Computed values

| Compound | Case | Theory | Remark | Result |
|---|---|---|---|---|
| reaction Rh(cod)(Cp)* + H* → Rh(cod)* + CpH* on Rh(111) precovered with 10.2 H per nm² | 1.57 nm² cell, cod: 1,5-cyclooctadiene | rev-vdW-DF2 | this method missed its lab check on clean surfaces' barriers; a lower path may have been missed; only an estimate, as no saddle converged | reaction barrier referenced to the separately adsorbed reactants 0.90 eV |
| Cp(ads) + O(ads) → cyclo[CCHCHCHCH](ads) + OH(ads) on the Pt(111) surface | - | rev-vdW-DF2 | this method missed its lab check | reaction barrier referenced to the separately adsorbed reactants 1.66 eV |
| reaction of adsorbed SiH$_4$ with adsorbed F to form adsorbed SiH$_3$ and HF on the Si-terminated (210) surface of HfSi (lattice constants b < c < a) | - | RPBE//rev-vdW-DF2 | - | reaction barrier referenced to the separately adsorbed reactants 1.76 eV |
| Si$_3$H$_8$* + Cl* → SiH$_3$SiH$_2$SiH$_2$* + HCl* step on Si-terminated WSi$_2$(112) (tetragonal phase) at 8.0 nm⁻² Cl precoverage | 1.24 nm² cell | optB88-vdW//rev-vdW-DF2 | the same calculation in rev-vdW-DF2 missed its lab check on clean surfaces' barriers; the surface itself rearranges; the layer rearranges into a lower form than its reference; the layer has a lower arrangement that the search missed; the barrier may be too high, as the path starts above the reactants' lowest state; the layer rearranges into a higher form than its reference, and a lower one may exist; may include a further rebuilding of the surface | reaction barrier referenced to the separately adsorbed reactants 2.12 eV; activation energy of the reverse reaction from the separately adsorbed products 1.10 eV |
| the reaction IrCp(CO)2* + O* → IrCp(CO)* + CO2* on Ir(100) | - | rev-vdW-DF2 | this method missed its lab check; an adsorbate's ring lies on the surface, and has nearly left its metal; the saddle is only one stage's, and another may be higher; DFT didn't follow the whole path | reaction barrier referenced to the separately adsorbed reactants 1.96 eV |
| reaction Ru(C6H6)(tmm)* + O* → Ru(cyclo[CCHCHCHCHCH])(tmm)* + OH* on Ru(0001) precovered with 10.1 O per nm² | 1.59 nm² cell, tmm: trimethylenemethane | rev-vdW-DF2 | this method missed its lab check on clean surfaces' barriers; only an estimate, as no saddle converged | reaction barrier referenced to the separately adsorbed reactants 1.21 eV |
| step MoF$_2$* + H* → MoF* + HF* on tetragonal MoSi$_2$(110) terminated by Mo/Si | - | rev-vdW-DF2 | this method missed its lab check; the saddle is only one stage's, and another may be higher; DFT didn't follow the whole path | reaction barrier referenced to the separately adsorbed reactants 1.40 eV |
| reaction NiCl2* + Si* → NiCl* + SiCl* on Ni-terminated δ-Ni2Si(100) (axes b < a < c) precovered with 13.4 Si per nm² | 1.05 nm² cell | RPBE//rev-vdW-DF2 | the surface itself rearranges; it may split as it lands; the barrier may be too low, as DFT didn't follow the whole path | reaction barrier referenced to the separately adsorbed reactants 0.35 eV |
| the reaction NH3* + I* → NH2* + HI* on W(110) | - | r2SCAN+rVV10//rev-vdW-DF2 | the same calculation in rev-vdW-DF2 missed its lab check; a lower path, on which other bonds change too, may exist | reaction barrier referenced to the separately adsorbed reactants 2.30 eV |
| the reaction Hf(MeCp)2N* + H* → Hf(MeCp)N* + MeCpH* on Hf/N-terminated HfN(100) | MeCpH: 1-methylcyclopentadiene | rev-vdW-DF2 | this method missed its lab check; an adsorbate's ring lies on the surface, and has nearly left its metal; the saddle is only one stage's, and another may be higher; the barrier may be far too high, as the path may not begin at the reactant's lowest pose; DFT didn't follow the whole path | reaction barrier referenced to the separately adsorbed reactants 1.78 eV |
| ZrI$_2$* + H* → ZrI* + HI* on Al-terminated D0₂₃-ZrAl$_3$(110) | - | r2SCAN+rVV10//rev-vdW-DF2 | the same calculation in rev-vdW-DF2 missed its lab check; the path's real top is probably higher; only an estimate, as no saddle converged; the top lies below the separated reactants or products | reaction barrier referenced to the separately adsorbed reactants 2.09 eV |
| the reaction NiCl2* + BH2* → NiCl* + BH2Cl* on Ni(111) | - | RPBE//rev-vdW-DF2 | only an estimate, as no saddle converged | reaction barrier referenced to the separately adsorbed reactants 0.44 eV |
| the reaction Al(CH3)3Cl* + CoCl* → Al(CH3)2Cl* + Co(CH3)Cl* on Co(0001) | - | RPBE//rev-vdW-DF2 | a bond is so stretched that an adsorbate may be little more than its pieces; the barrier may be far too high, as the path may not begin at the reactant's lowest pose; only an estimate, as no saddle converged; a reactant or product has no intact minimum | reaction barrier referenced to the separately adsorbed reactants 0.85 eV |
| surface reaction Al(CH$_3$)$_3$Cl* + Cu* → Al(CH$_3$)$_2$Cl* + Cu(CH$_3$)* on θ-CuAl$_2$(101) with a mixed Al/Cu surface termination | - | optB88-vdW//rev-vdW-DF2 | the same calculation in rev-vdW-DF2 missed its lab check; the barrier may be too low, as DFT didn't follow the whole path; a lower minimum lies just before the saddle | reaction barrier referenced to the separately adsorbed reactants 0.42 eV |
| Ni(TMEDA)Cl$_2$* + AlI$_3$* → Ni(TMEDA)Cl* + AlClI$_3$* on Al-terminated Ni$_2$Al$_3$(10$\bar{1}$1) | tmeda: tetramethylethylenediamine | rev-vdW-DF2 | this method missed its lab check; further bonds break past the saddle | reaction barrier referenced to the separately adsorbed reactants 0.30 eV |
| reaction of adsorbed Ta(CH$_3$O)(NH$_2$) with adsorbed H to form adsorbed Ta(NH$_2$) and CH$_3$OH on the N-terminated (10$\bar{1}$1) surface of ε-TaN | - | optB88-vdW//rev-vdW-DF2 | the same calculation in rev-vdW-DF2 missed its lab check; the saddle is only one stage's, and another may be higher; DFT didn't follow the whole path | reaction barrier referenced to the separately adsorbed reactants 3.04 eV |